First-principles data

Crystal & Space group & System & Method & Remark & Result \\
\hline
HfZrO₄ (hafnium zirconate) & Pc & complex formed by a Hf monovacancy and W incorporated on the Hf sublattice (V_Hf–W_Hf), polar orthorhombic phase, Hf and Zr in alternate (001) planes, charge -3, spin 1/2, about C1 symmetry, nucleus: Hf with 7 O at 2.07 to 2.21 Å, 3.75 Å from the atom with the most spin & DD-PBE0 on HSE06 geometries & hardly checked against measurements for such a metal; the isotropic part lacks core polarization & A_iso(¹⁷⁷Hf) 2.74 MHz; ¹⁷⁷Hf dipolar HFC A_dip (A∥ = A_iso + 2A_dip) 0.29 MHz \\
amorphous phase of In-Ga-Zn-O with 2:3:1 cation stoichiometry & - & Ga atom (with a share of the trapped electrons; neighbours O at 1.82, 1.87 and 1.99 Å; nearest metal In at 2.71 Å; 1.54 Å from the defect) at an O vacancy (charge 0; the missing O was bonded to 2 In and 1 Ga; nearest metals Ga at 1.5 Å, In at 1.7 Å, In at 2.5 Å, Ga at 2.8 Å and Zn at 3.1 Å) & HSE06 on r2SCAN geometries & such values missed their lab check; a learned potential made the glass & C_Q (e²qQ/h) of ⁷¹Ga 22.6 MHz; asymmetry parameter of the nuclear quadrupole interaction 0.10 \\
H interstitial in amorphous In-Sc-O (In:Sc = 5:1) & - & mean over sites, Fermi level at the conduction band minimum, against ½H2 & r²SCAN & a learned potential made the glass; not checked against measurements & formation energy at charge +1 -0.93 eV; defect formation energy for q = -1, with only the hydride counted at q = -1 1.26 eV \\
initially unpassivated TiN(100) with iodine adsorbed to an areal density of 8.4 atoms/nm² & - & 0.71 nm² cell & r2SCAN+rVV10 & - & mean QTAIM (Bader) atomic charge in the starting surface, surface Ti subsequently bonded to 1 added I 1.84 e; ⟨q_Bader⟩ after modification, surface Ti coordinated by 1 added I 1.90 e; initial mean bond distance to back-bonded N neighbours, intact bonds, for surface Ti that takes up 1 added I 2.092 Å; mean bond distance from surface Ti carrying 1 added I to its back-bonded N neighbors, intact bonds, after modification 2.109 Å \\